Computed values

Formula & Case & Theory & Remark & Result \\
\hline
amorphous In-Ga-Zn oxide (In:Ga:Zn = 3:2:1) & In atom (bonded to 5 O; 3.85 Å from the defect) at interstitial H (charge -1; as H on metal; nearest metals Ga at 1.6 Å, Ga at 2.9 Å, In at 3.0 Å, Zn at 3.5 Å and Ga at 3.5 Å) & r²SCAN & such values missed their lab check, which had only other elements; a learned potential made the glass; usually not the lowest form at this charge & ¹¹⁵In NMR quadrupolar coupling parameter C_Q -260 MHz; η$_Q$ 0.63 \\
amorphous oxide of In and Zn in the atomic ratio 5:1 & In atom (bonded to 5 O; 3.49 Å from the defect) at two interstitial H from a split H2 (charge 0; as one H on metal and a hydroxyl; the metals nearest to either H are In at 1.8 Å, Zn at 2.3 Å, In at 2.6 Å, In at 2.8 Å and In at 3.2 Å) & r²SCAN & such values missed their lab check, which had only other elements; a learned potential made the glass & ¹¹⁵In NMR quadrupolar coupling parameter C_Q 185 MHz; η$_Q$ 0.53 \\
amorphous oxide of In and Ga in the atomic ratio 2:1 & In atom (with a share of the trapped electrons; neighbours O at 2.10, 2.24 and 2.28 Å; nearest metal Ga at 2.63 Å; 2.55 Å from the defect) at interstitial H (charge -1; as a hydroxyl; nearest metals In at 2.6 Å, In at 2.6 Å, In at 2.6 Å, Ga at 2.8 Å and In at 2.9 Å) & LAK on r2SCAN geometries & such values missed their lab check, which had only other elements; a learned potential made the glass; it may ionize in a larger cell; metals trap two of the electrons, and in HSE06 such forms are almost never as stable as charge +1 & ¹¹⁵In NMR quadrupolar coupling parameter C_Q -483 MHz; η$_Q$ 0.34 \\
amorphous In-Zn oxide (In:Zn = 2:1) & In atom (bonded to 6 O; 2.54 Å from the defect) at interstitial H (charge -1; as a hydroxyl; nearest metals Zn at 2.4 Å, In at 2.5 Å, Zn at 2.8 Å, Zn at 2.8 Å and Zn at 2.9 Å) & r²SCAN & such values missed their lab check, which had only other elements; a learned potential made the glass; it may ionize in a larger cell; metals trap two of the electrons, and in HSE06 such forms are almost never as stable as charge +1; includes a lasting rearrangement of the glass & ¹¹⁵In NMR quadrupolar coupling parameter C_Q 125 MHz; η$_Q$ 0.74 \\
a-InGaZnO (In:Ga:Zn = 2:3:1) & In atom (bonded to 5 O; 2.52 Å from the defect) at interstitial H (charge +1; as a hydroxyl; nearest metals In at 2.5 Å, In at 2.6 Å, In at 2.8 Å, In at 2.9 Å and Ga at 3.1 Å) & HSE06 on r2SCAN geometries & such values missed their lab check, which had only other elements; a learned potential made the glass & ¹¹⁵In NMR quadrupolar coupling parameter C_Q 263 MHz \\
amorphous In-Ga-Zn oxide (In:Ga:Zn = 4:1:1) & In atom (bonded to 6 O; 3.79 Å from the defect) at an O vacancy holding one H (charge -1; as H on metal; the missing O was bonded to 4 In; nearest metals In at 1.9 Å, In at 1.9 Å, In at 2.2 Å, In at 2.7 Å and In at 3.9 Å) & r²SCAN & such values missed their lab check, which had only other elements; a learned potential made the glass; it may ionize in a larger cell; metals trap two of the electrons, and in HSE06 such forms are almost never as stable as charge +1 & ¹¹⁵In NMR quadrupolar coupling parameter C_Q 203 MHz; η$_Q$ 0.56 \\
amorphous oxide of In and Ga in the atomic ratio 1:2 & In atom (bonded to 6 O; to 5 O without the defect; 3.44 Å from the defect) at an O vacancy holding one H (charge +1; as H on metal; the missing O was bonded to 3 Ga; nearest metals Ga at 1.9 Å, Ga at 1.9 Å, Ga at 2.6 Å, In at 3.2 Å and Ga at 3.3 Å) & r²SCAN & such values missed their lab check, which had only other elements; a learned potential made the glass & ¹¹⁵In NMR quadrupolar coupling parameter C_Q -148 MHz; η$_Q$ 0.65 \\
amorphous oxide of In and Zn in the atomic ratio 1:2 & In atom (bonded to 6 O at 2.15 to 2.27 Å), defect-free, melt-quenched sample 7 & LAK on r2SCAN geometries & such values missed their lab check, which had only other elements; a learned potential made the glass & ¹¹⁵In NMR quadrupolar coupling parameter C_Q 87 MHz \\
a-InGaZnO (In:Ga:Zn = 2:1:3) & In atom (bonded to 6 O; 2.67 Å from the defect) at interstitial H (charge -1; as a hydroxyl; nearest metals Ga at 2.3 Å, In at 2.7 Å, Zn at 2.7 Å, In at 2.9 Å and In at 3.0 Å) & HSE06 on r2SCAN geometries & such values missed their lab check, which had only other elements; a learned potential made the glass; the structure isn't a minimum in HSE06; it may ionize in a larger cell; metals trap two of the electrons, and in HSE06 such forms are almost never as stable as charge +1 & ¹¹⁵In NMR quadrupolar coupling parameter C_Q -338 MHz \\
amorphous In-Zn oxide (In:Zn = 1:1) & In atom (bonded to 5 O; 3.93 Å from the defect) at interstitial H (charge -1; as H on metal; nearest metals Zn at 1.6 Å, In at 2.0 Å, In at 2.7 Å, Zn at 2.7 Å and Zn at 2.8 Å) & LAK on r2SCAN geometries & such values missed their lab check, which had only other elements; a learned potential made the glass; usually not the lowest form at this charge; includes a lasting rearrangement of the glass; the sign means little, as η is near 1 & ¹¹⁵In NMR quadrupolar coupling parameter C_Q 181 MHz \\
a-InGaZnO (In:Ga:Zn = 1:3:2) & In atom (bonded to 6 O; to 5 O without the defect; 2.75 Å from the defect) at interstitial H (charge -1; as a hydroxyl; nearest metals Ga at 2.4 Å, Ga at 2.7 Å, Ga at 2.7 Å, In at 2.7 Å and In at 2.8 Å) & HSE06 on r2SCAN geometries & such values missed their lab check, which had only other elements; a learned potential made the glass; metals trap two of the electrons, and in HSE06 such forms are almost never as stable as charge +1 & ¹¹⁵In NMR quadrupolar coupling parameter C_Q 244 MHz \\
a-InGaZnO (In:Ga:Zn = 10:1:1) & In atom (bonded to 5 O at 2.10 to 2.28 Å), defect-free, melt-quenched sample 5 & r2SCAN with semicore states & such values missed their lab check, which had only other elements; a learned potential made the glass & ¹¹⁵In NMR quadrupolar coupling parameter C_Q 242 MHz \\